DFT results

At the HSE06 level, interstitial Si in monoclinic ZrO2 (remark: a lower state may be missing; the host's gap may be too narrow; this method missed its lab check) shows a transition level above valence band (+4/+2) of 3.47 eV, a transition level below conduction band (+4/+2) of 1.80 eV, a transition level above valence band (+2/0) of 4.57 eV and a transition level below conduction band (+2/0) of 0.69 eV. At the r2SCAN with HSE06 band edges level, interstitial O in InN (remark: an unsure finite-size correction; a charge may not be stable; a lower state may be missing; this method missed its lab check) shows a transition level above valence band (+2/+1) of 0.11 eV and a transition level below conduction band (+2/+1) of 0.57 eV. At the dielectric-dependent range-separated hybrid r2SCAN level, interstitial Fe inside the layer in free-standing monolayer 2H-WSe2 (remark: the same atoms are lower as another defect; such values missed their lab check) shows a transition level above valence band (0/-1) of 1.88 eV, a transition level below conduction band (0/-1) of 0.70 eV and a transition level relative to the vacuum level (0/-1) of -3.89 eV. According to HSE06, N on O's site next to Ti on Hf's site in HfO2 (Pca21) (in its lowest form at each charge) (remark: not checked against measurements) has a transition level above valence band (+3/+1) of 1.97 eV, a pressure coefficient of the transition level's height above the valence band (+3/+1) of -8 meV/GPa and a pressure coefficient of the transition level's depth below the conduction band (+3/+1) of 17 meV/GPa. According to r2SCAN, nitrogen incorporated in place of oxygen in an amorphous oxide of In, Ga and Zn in the atomic ratio 1:4:1 (O site, first coordination shell in the undefected structure: 2 Ga (1.87, 2.10 Å) + 1 In (2.18 Å)) (remark: a learned potential made the glass; not checked against measurements, and a related check on crystals missed; one site in one model) has a transition level above valence band (+1/-1) of 0.89 eV. According to rev-vdW-DF2, tin atom replacing gallium in a free-standing GaTe monolayer (remark: such values missed their lab check) has a transition level above valence band (+1/0) of 0.85 eV, a transition level below conduction band (+1/0) of 0.60 eV, a transition level relative to the vacuum level (+1/0) of -4.65 eV, a transition level above valence band (0/-1) of 1.38 eV, a transition level below conduction band (0/-1) of 0.08 eV and a transition level relative to the vacuum level (0/-1) of -4.12 eV. According to DD-r2SCAN, a vacancy of O next to interstitial H in HfZrO4 (Pc) (an ordered alloy, in its lowest form at each charge) (remark: not checked against measurements) has a transition level above valence band (-2/-3) of 5.89 eV, a pressure coefficient of the transition level's height above the valence band (-2/-3) of 12 meV/GPa and a pressure coefficient of the transition level's depth below the conduction band (-2/-3) of 1 meV/GPa. According to rev-vdW-DF2, Se-for-Mo substitution in a freestanding 2H-phase MoSe2 monolayer (remark: such values missed their lab check) has a transition level above valence band (+1/0) of -0.04 eV, a transition level below conduction band (+1/0) of 1.54 eV, a transition level relative to the vacuum level (+1/0) of -5.58 eV, a transition level above valence band (0/-1) of 1.08 eV, a transition level below conduction band (0/-1) of 0.41 eV and a transition level relative to the vacuum level (0/-1) of -4.45 eV. At the DD-RSH-CAM + a hydrogenic model with r2SCAN's band mass level, Te-site P in α-As2Te3 (Wyckoff letter i, multiplicity 4, bonded to 3 As, mean bond length 2.80 Å) (remark: spin-orbit coupling matters here, and is left out; not converged with the cell's size; this method missed its lab check) shows a transition level above valence band (0/-1) of 0.00 eV and a transition level below conduction band (0/-1) of 0.61 eV. According to HSE06, In-site Rh in cubic In2O3 (8a site, CN = 6 (O), d_avg = 2.18 Å) (remark: less sure for a partly filled d or f shell; a charge may not be stable; the carriers may be the host's own; the host's gap may be too narrow) has a transition level above valence band (+4/+2) of 0.00 eV and a transition level below conduction band (+4/+2) of 2.60 eV. According to DD-RSH-CAM, interstitial Mo in trigonal LiNbO3 (remark: a lower state may be missing; less sure for a partly filled d or f shell; a charge may not be stable; this method missed its lab check) has a transition level above valence band (+2/+1) of 5.09 eV, a transition level below conduction band (+2/+1) of 1.20 eV, a transition level above valence band (+1/0) of 5.17 eV and a transition level below conduction band (+1/0) of 1.13 eV. According to r2SCAN with HSE06 band edges, Si on O's site in cubic SrTiO3 (Pm-3m) (remark: the perfect host is probably unstable at 0 K; a charge may not be stable; the host's gap is unsure) has a transition level above valence band (+4/+2) of 3.23 eV and a transition level below conduction band (+4/+2) of 0.10 eV. According to DD-r2SCAN, interstitial Ir in GaN (lowest formation energy configuration for each q) (remark: not checked against measurements) has a transition level above valence band (+1/0) of 2.45 eV, a pressure coefficient of the transition level's height above the valence band (+1/0) of 5 meV/GPa and a pressure coefficient of the transition level's depth below the conduction band (+1/0) of 33 meV/GPa. At the r2SCAN with HSE06 band edges level, interstitial Ru in AlAs (remark: a lower state may be missing; less sure for a partly filled d or f shell) shows a transition level above valence band (+2/+1) of 0.60 eV, a transition level below conduction band (+2/+1) of 1.49 eV, a transition level above valence band (+1/0) of 1.04 eV and a transition level below conduction band (+1/0) of 1.05 eV. According to DD-RSH-CAM, Na on Mg's site in MgO (Fm-3m) (remark: a lower state may be missing; the carriers may be the host's own; a charge may not be stable; the host's gap may be too wide; this method missed its lab check) has a transition level above valence band (+1/0) of 0.36 eV and a transition level below conduction band (+1/0) of 8.16 eV. According to r2SCAN+rVV10, N on S's site beside N on S's site in the same plane in free-standing monolayer 2H-WS2 (remark: such values missed their lab check) has a transition level above valence band (-1/-2) of 2.05 eV, a transition level below conduction band (-1/-2) of -0.07 eV and a transition level relative to the vacuum level (-1/-2) of -3.90 eV. At the rev-vdW-DF2 level, indium adatom on a single layer of InSe in vacuum, with no substrate (remark: depends on the cell's size; such values missed their lab check) shows a transition level above valence band (0/-1) of 2.25 eV, a transition level below conduction band (0/-1) of -0.79 eV and a transition level relative to the vacuum level (0/-1) of -3.91 eV. At the r2SCAN with HSE06 band edges level, As on O's site in α-quartz SiO2 (P3221) (remark: an unsure finite-size correction; the carriers may be the host's own; a charge may not be stable; the host's gap may be too narrow; this method missed its lab check) shows a transition level above valence band (+4/+3) of 0.49 eV and a transition level below conduction band (+4/+3) of 7.30 eV. At the r2SCAN with HSE06 band edges + a polaron self-interaction correction level, P-site Si in cubic AlP (remark: may be too deep; this method missed its lab check) shows a transition level above valence band (0/-1) of 0.93 eV and a transition level below conduction band (0/-1) of 1.35 eV. At the r2SCAN with HSE06 band edges level, interstitial Si in CuAu-ordered Ga0.5Al0.5As (P-4m2) (ordered alloy) (remark: a charge may not be stable; a lower state may be missing; the guest may have taken a host atom's site; an unsure finite-size correction) shows a transition level above valence band (+4/+2) of 0.19 eV and a transition level below conduction band (+4/+2) of 1.65 eV. According to HSE06, Si-site Os in 4H-SiC (Si(h) site, total magnetization 0 μ_B (q = 0) and 1 μ_B (q = -1)) has a transition level above valence band (0/-1) of 2.81 eV and a transition level below conduction band (0/-1) of 0.34 eV. At the r2SCAN level, O-site P in monoclinic InGaZnO4 (P2/m) (cation-ordered structure, O site coordinated by 2 Ga + 2 Zn, average distance 2.03 Å, total magnetic moment 1 μB for q = 0 and 0 μB for q = -1, metastable configuration for q = -1) (remark: one charge is never the lowest (negative U); this method missed its lab check) shows a transition level above valence band (0/-1) of 1.67 eV and a transition level below conduction band (0/-1) of 0.12 eV. At the DD-r2SCAN level, Si-site P in β-Si3N4 (spin-polarized, total moment 1 μB at charge state 0 and 0 μB at charge state -1, not the lowest-energy structure but a metastable one at charge state 0) (remark: one charge is never the lowest (negative U); it has rearranged away from the named sites) shows a transition level above valence band (0/-1) of 3.82 eV and a transition level below conduction band (0/-1) of 3.13 eV. According to DD-RSH-CAM, Mg-site Hf in rutile MgF2 (P4_2/mnm) (remark: spin-orbit coupling matters here, and is left out; less sure for a partly filled d or f shell; the host's gap may be too wide) has a transition level above valence band (-1/-2) of 13.59 eV and a transition level below conduction band (-1/-2) of 0.61 eV.